First-principles data

EAM (force field) predicts that hcp Au (space group P63/mmc) (+0.5% uniaxial strain along [11-20]) has an energy relative to the unstrained cell of 0.117 meV/atom and a uniaxial stress, positive in tension of 0.436 GPa. PBEsol+D3(BJ) predicts that beryllia (BeO) (space group P4$_2$/mnm, tetragonal) (+1.2% biaxial strain in the (100) plane) has an energy relative to the unstrained cell of 2.577 meV/atom and a mean in-plane stress, positive in tension of 4.971 GPa.